Computed values

We ran DFT (r2SCAN) on Au4Sn3 (I-43d) and found that its elastic constant (C11) is 90.4 GPa, its elastic constant (C12) is 86.3 GPa and its elastic constant (C44) is 12.6 GPa.
We ran r2SCAN+U on CdNpF6 (Fm-3m) and found that its formation energy is -3.35 eV/atom.
We ran DFT (r2SCAN) on K2PtNp3O12 (R-3m) and found that its volume is 17.3 Å³/atom.
When Ba2Ca2P2S (I4/mmm) is calculated with hybrid DFT (HSE06), the computed least direct gap is 1.19 eV and the computed band gap with spin-orbit coupling is 1.13 eV.
We ran r2SCAN shifted to the HSE06 gap on RbIn(SeO4)2 (R-3) and found that its refractive index at long wavelengths is 1.68, its electronic permittivity is 2.83, its refractive index at 589 nm is 1.70, its birefringence at long wavelengths is 0.006, its birefringence at 589 nm is 0.007 and its Abbe number is 48.
We ran r2SCAN+U on CaCo3(CO3)4 (P1) and found that its elastic constant (C45) is 16.2 GPa, its elastic constant (C46) is 3.7 GPa and its elastic constant (C56) is -0.7 GPa.
We ran DFT (r2SCAN) on TiCo2Al3 (P4/mmm) and found that its plasma frequency is 3.31 eV, its rms Fermi velocity is 3.49 ×10⁵ m/s, its resistivity times mean free path is 16.7 ×10⁻¹⁶ Ω m², its lowest plasma frequency is 2.81 eV, its highest plasma frequency is 3.54 eV and its resistivity times mean free path along best axis is 14.5 ×10⁻¹⁶ Ω m².
When TaPd2Pt5 (I4/mmm) is calculated with DFT (r2SCAN), the shear modulus is 76.8 GPa, the Young's modulus is 208 GPa, the Poisson ratio is 0.36, the density is 18.5 g/cm³, the hydrostatic bulk modulus is 241 GPa and the universal anisotropy index is 0.86.
When Sc2TiPt9 (P4/mmm) is calculated with DFT (r2SCAN), the states at the Fermi level per eV per atom of its element (Sc 3d) is 0.10, the states at the Fermi level per eV per atom of its element (Ti 3d) is 0.22 and the states at the Fermi level per eV per atom of its element (Pt 5d) is 0.62.
We ran DFT (r2SCAN) on Sc2RuGa3 (R-3m) and found that its interband ε2 (3 eV) is 12 and its interband ε2 (5 eV) is 9.4.
When Rb8Bi2Se (Immm) is calculated with r2SCAN+rVV10, the hole mass (along a) is 2.2 m_e, the hole mass (along c) is 2.8 m_e and the hole mass (along b) is 2.9 m_e.
We ran r2SCAN+rVV10 on C12H12N2O2S (P-1) and found that its bulk modulus is 12 GPa.